{"formula": "AgAlSe2(101) covered by CdSnP2(101)", "xc": "r2SCAN+rVV10 with dielectric-dependent hybrid r2SCAN band edges", "remark": "this method missed its lab check", "VBO (CdSnP2 − AgAlSe2) [eV]": 0.58}